Computed values

crystal & system & theory & remark & ⁶⁷Zn C_Q [MHz] \\
\hline
amorphous InGaZnO4 of low density (5.53 g/cm³) & Zn atom (bonded to 4 O at 1.92 to 2.02 Å), defect-free, quenched sample 6 & r2SCAN with semicore states & such values missed their lab check; a learned potential made the glass & 21.4 \\